Simulation summary

rhombohedral LaLiSTe (space group R-3m, #166), biaxial ε∥ = +1.5%, (10-10) plane
functional: HSE
unit-cell parameter a: 4.672 Å
c-axis lattice parameter: 35.14 Å
calculated density: 4.519 g/cm3
average nearest-neighbor distance: 2.829 Å
minimum first-shell distance around Te: 2.838 Å
largest Te–ligand distance in the first coordination shell: 2.865 Å

monoclinic In2S3 (indium(III) sulfide) (space group C2/m, #12), biaxial ε∥ = +2%, (001) plane
functional: r²SCAN
unit-cell parameter a: 6.703 Å
unit-cell parameter b: 11.62 Å
c-axis lattice parameter: 6.554 Å
calculated density: 4.527 g/cm3
average nearest-neighbor distance: 2.584 Å
minimum first-shell distance around S: 2.575 Å
lab value: unstrained In2S3 (I41/amd): density 4.63 g/cm³

monoclinic AlGaO2S2Zn (space group C2, #5)
functional: HSE
unit-cell parameter a: 6.767 Å
unit-cell parameter b: 9.302 Å
c-axis lattice parameter: 4.891 Å
calculated density: 3.689 g/cm3
average nearest-neighbor distance: 1.962 Å
conventional unit-cell parameter β: 131.0 °

orthorhombic Al3InP3Sb (space group Pmm2, #25), biaxial ε∥ = +1.5%, (001) plane
functional: HSE
unit-cell parameter a: 4.125 Å
unit-cell parameter b: 4.126 Å
c-axis lattice parameter: 11.32 Å
calculated density: 3.537 g/cm3
average nearest-neighbor distance: 2.462 Å
minimum first-shell distance around Sb: 2.617 Å

PN2F5 (space group P1)
functional: rVV10
unit-cell parameter a: 4.701 Å
unit-cell parameter b: 4.971 Å
c-axis lattice parameter: 5.568 Å
calculated density: 2.012 g/cm3
average nearest-neighbor distance: 1.463 Å

tetragonal Al4Cu2Fe (space group I4/mmm, #139)
functional: r²SCAN
unit-cell parameter a: 4.056 Å
c-axis lattice parameter: 11.67 Å
calculated density: 5.032 g/cm3
average nearest-neighbor distance: 2.444 Å

rhombohedral F6HgNa3 (space group R3, #146), at 12 GPa
functional: r²SCAN
unit-cell parameter a: 5.644 Å
c-axis lattice parameter: 12.70 Å
calculated density: 5.452 g/cm3
average nearest-neighbor distance: 2.106 Å
minimum first-shell distance around F: 2.098 Å
largest F–ligand distance in the first coordination shell: 2.248 Å

tetragonal ordered GaP0.5Sb0.5 (space group P-4m2, #115)
functional: r²SCAN
unit-cell parameter a: 4.090 Å
c-axis lattice parameter: 5.808 Å
calculated density: 4.993 g/cm3
average nearest-neighbor distance: 2.468 Å

monoclinic ordered GeS0.5Te0.5 (space group Cm, #8), biaxial ε∥ = -1%, (001) plane
functional: GGA-PBEsol
unit-cell parameter a: 7.058 Å
unit-cell parameter b: 3.941 Å
c-axis lattice parameter: 6.839 Å
calculated density: 5.627 g/cm3
average nearest-neighbor distance: 2.601 Å
minimum first-shell distance around Te: 2.805 Å

LiPbTeF (space group P4/nmm), at 6 GPa
functional: r²SCAN
unit-cell parameter a: 4.183 Å
c-axis lattice parameter: 9.067 Å
calculated density: 7.552 g/cm3
average nearest-neighbor distance: 2.589 Å
average distance from the Li site to its 8 nearest neighbors: 2.813 Å

rhombohedral As2S6Ti (space group R3, #146), biaxial ε∥ = +1.5%, (0001) plane
functional: HSE06+D3
unit-cell parameter a: 6.282 Å
c-axis lattice parameter: 19.88 Å
calculated density: 2.861 g/cm3
average nearest-neighbor distance: 2.200 Å
minimum first-shell distance around As: 2.169 Å
largest As–ligand distance in the first coordination shell: 2.346 Å

GeSi5C5Sn (space group P3m1), +1.6% biaxial strain in the (0001) plane
functional: r²SCAN
unit-cell parameter a: 3.295 Å
c-axis lattice parameter: 16.50 Å
calculated density: 4.194 g/cm3
average nearest-neighbor distance: 1.947 Å
minimum first-shell distance around C: 1.837 Å
largest C–ligand distance in the first coordination shell: 2.199 Å

BaPdInGa (space group R3m)
functional: r²SCAN
unit-cell parameter a: 4.513 Å
c-axis lattice parameter: 18.36 Å
calculated density: 6.589 g/cm3
average nearest-neighbor distance: 2.891 Å

Ta5Au (space group P2/m)
functional: r²SCAN
unit-cell parameter a: 3.432 Å
unit-cell parameter b: 4.614 Å
c-axis lattice parameter: 6.949 Å
calculated density: 17.16 g/cm3
average nearest-neighbor distance: 2.821 Å
mean bond length at the Au site for 14-fold coordination: 3.038 Å

trigonal Na6OTe2 (space group P-3m1, #164)
functional: r²SCAN
unit-cell parameter a: 6.813 Å
c-axis lattice parameter: 5.200 Å
calculated density: 3.251 g/cm3
average nearest-neighbor distance: 2.488 Å

InGaTeS5 (space group P1)
functional: GGA-PBEsol
unit-cell parameter a: 6.434 Å
unit-cell parameter b: 6.585 Å
c-axis lattice parameter: 6.707 Å
calculated density: 3.738 g/cm3
average nearest-neighbor distance: 2.311 Å

tetragonal Mg4RbSb3 (space group P4/mmm, #123)
functional: r²SCAN
unit-cell parameter a: 4.716 Å
c-axis lattice parameter: 11.29 Å
calculated density: 3.623 g/cm3
average nearest-neighbor distance: 2.990 Å

rhombohedral BBa2ClN2 (space group R-3m, #166)
functional: r²SCAN
unit-cell parameter a: 4.362 Å
c-axis lattice parameter: 26.60 Å
calculated density: 3.964 g/cm3
average nearest-neighbor distance: 2.119 Å
lab value: BBa2ClN2 (cubic): density 4.44 g/cm³ (173 K, calculated from X-ray cell)

monoclinic PbNb2O6 (lead metaniobate) (space group C2/m, #12), biaxial ε∥ = +1.5%, (001) plane
functional: HSE
unit-cell parameter a: 10.16 Å
unit-cell parameter b: 3.912 Å
c-axis lattice parameter: 7.551 Å
calculated density: 5.974 g/cm3
average nearest-neighbor distance: 1.939 Å
minimum first-shell distance around Pb: 2.535 Å
lab value: unstrained PbNb2O6 (phase not stated): density 6.6 g/cm³ (298 K)

orthorhombic Ge3PdSr (space group Fmm2, #42)
functional: GGA-PBEsol
unit-cell parameter a: 6.295 Å
unit-cell parameter b: 6.311 Å
c-axis lattice parameter: 10.18 Å
calculated density: 6.766 g/cm3
average nearest-neighbor distance: 2.647 Å
mean bond length at the Pd site for 5-fold coordination: 2.490 Å

Sr4Ti3O10 (space group I4/mmm), -1% biaxial strain in the (001) plane
functional: r²SCAN
unit-cell parameter a: 3.866 Å
c-axis lattice parameter: 28.33 Å
calculated density: 5.130 g/cm3
average nearest-neighbor distance: 2.100 Å
minimum first-shell distance around Ti: 1.933 Å
largest Ti–ligand distance in the first coordination shell: 2.000 Å
lab value: unstrained Sr4Ti3O10 (Ruddlesden-Popper n=3, I4/mmm): a = 3.9 Å

tetragonal ordered In0.5Al0.5P (space group P-4m2, #115), at 2 GPa
functional: HSE
unit-cell parameter a: 3.985 Å
c-axis lattice parameter: 11.29 Å
calculated density: 3.774 g/cm3
average nearest-neighbor distance: 2.423 Å
minimum first-shell distance around In: 2.506 Å
largest In–ligand distance in the first coordination shell: 2.516 Å

trigonal ordered Cd0.5Hg0.5S (space group P3m1, #156)
functional: r²SCAN
unit-cell parameter a: 4.180 Å
c-axis lattice parameter: 13.60 Å
calculated density: 6.086 g/cm3
average nearest-neighbor distance: 2.554 Å

hexagonal Co6GaSn4Zn (space group P6/mmm, #191)
functional: GGA-PBEsol
unit-cell parameter a: 5.089 Å
c-axis lattice parameter: 8.417 Å
calculated density: 8.476 g/cm3
average nearest-neighbor distance: 2.551 Å